DFT results

compound  symmetry  case  theory  strain-induced change in total energy [meV per atom]  longitudinal stress in uniaxial tension (+) or compression (−) [GPa]
BeMg3SeTeS2  Cm  ε_[010] = +0.8%, uniaxial  DFT-PBEsol  0.248  0.425